DFT results

1. NH4SnBr3 [Pnma]: r2SCAN+rVV10 density 3.80 g/cc, ΔE vs. competing phases 4 meV per atom, E_coh 3.12 eV/atom
2. ScTa2C3 [C2/m], (10-1) surface: DFT (r2SCAN) vacuum work function 3.61 eV